Q: What does r²SCAN give for BaZrPb<sub>2</sub>O<sub>6</sub> (P4mm, no. 99)?
A: The volume is 15 Å³/atom.

Task: estimate the r2SCAN+D3(BJ)-ATM result for Cd5MgS4TeSe (Pm) (remark: doubtful: it includes the strain energy of another functional's geometry).
Answer: formation energy -0.9 eV/atom